Calculated properties

Calculations on Sc2Pd3Zn4 (space group C2/m, no. 12) with r²SCAN yield a product of resistivity and electron mean free path along the least favourable axis of 24.5 ×10⁻¹⁶ Ω m².
With r²SCAN, we obtain for Ca2Ir4GaGe3 (space group P-4m2, no. 115) a volume-normalised absorption cross-section of a small spherical particle in water over 400–700 nm of 19 μm²/μm³ and a volume-normalised absorption cross-section of a small spherical particle in water over 700–1350 nm of 5.6 μm²/μm³.
Calculations on Sr2BiVO6 (space group Cmc21, no. 36) with r²SCAN + spin-orbit coupling yield a SOC-induced valence-band spin splitting of 1 meV and a SOC-induced conduction-band spin splitting of 14 meV.
With r²SCAN, we obtain for BaCa5Ag6 (space group Cmmm, no. 65) a dip position in the reflection spectrum of 650 nm and a reflectance R(λ_dip) of 46 %.
Calculations on SnCl4·2H2O (space group Pbcn, no. 60) with r²SCAN+rVV10 yield a V/N of 16.3 Å^3/atom.
With r²SCAN, we obtain for VNiRhGa (space group F-43m, no. 216) a V/N of 12.9 Å^3/atom.
Calculations on Ca4Al6CrO16 (space group I-4) with r²SCAN yield a magnitude of C_Q(Cr) of 2.46 MHz and a highest nuclear quadrupole resonance frequency of chromium of 1.23 MHz.
Calculations on ZnSbF6 (space group R-3, no. 148) with r²SCAN yield a per-atom electron population of the occupied F(2p) states of 5.6 and a F 2p-band center vs. E_F (occupied states) of -5.86 eV.
With r²SCAN, we obtain for Ba5Ru2O10 (space group C2221, no. 20) a Bader partial charge averaged over Ba sites of 1.57 e, a Bader partial charge averaged over Ru sites of 2.03 e and a Bader partial charge averaged over O sites of -1.19 e.
Calculations on Hf2NbZn2 (space group C2/m) with r²SCAN yield a volume-normalised absorption cross-section of a small spherical particle in water over 400–700 nm of 14 μm²/μm³ and a volume-normalised absorption cross-section of a small spherical particle in water over 700–1350 nm of 5.0 μm²/μm³.
Calculations on Mg16ZrAl12 (space group R3m, no. 160) with r²SCAN yield a Bader partial charge averaged over Mg sites of 1.37 e, a Bader partial charge averaged over Zr sites of 0.61 e and a Bader partial charge averaged over Al sites of -1.88 e.
Calculations on K2NaBO3 (space group C2, no. 5) with r²SCAN shifted to the HSE06 gap yield a long-wavelength refractive index of 1.55, an optical dielectric constant of 2.40, an index of refraction at 589 nm of 1.56, a double refraction at long wavelengths of 0.040, an optical anisotropy Δn (589 nm) of 0.044 and an Abbe number (ν_d) of 50.